DFT results

We ran GGA-PBEsol on wurtzite GaN with Sr on 8.33% of the cation sites and Ge on 8.33% of the cation sites (stress-free, one quasi-random Ga40Sr4Ge4N48 cell) (remark: the same calculation in r2SCAN+rVV10 missed its lab check) and found that its ε∞,⊥ is 6.23 and its high-frequency dielectric constant parallel to the c axis is 6.42.